First-principles data

CdSnBr4 (C2/m) was studied in HSE06@PBE, where its theoretical band gap equals 3.00 eV.
Sb on the Ti site in TiSiC2 (P63mc) (doped with 25% antimony) was studied in DFT-LDA (remark: doubtful), where its net spin moment of the cell equals 0.125 μB and its largest spin moment on one atom equals 0.026 μB.
A freestanding sheet of ZnPS3 (C2/m) (thickness of 3 layers) was studied in PBE+D3(BJ), where its ionization potential equals 6.00 eV.
Within DFT (PBE), the (11-20) surface of KCrS2 (R-3m) (7.2 Å film) is found to have an electron affinity of 2.93 eV.